Calculated properties

According to r2SCAN+D3(BJ), a (001)-oriented monoclinic Ag2CO3 surface (slab thickness = 14.8 Å) has an ionization potential of 6.47 eV. At the rigid-ion Morse (force field) level, a (010)-oriented orthorhombic GeSiO4 surface (Cmmm, orthorhombic) (slab thickness = 12.3 Å) shows a surface energy of 1.85 J/m2.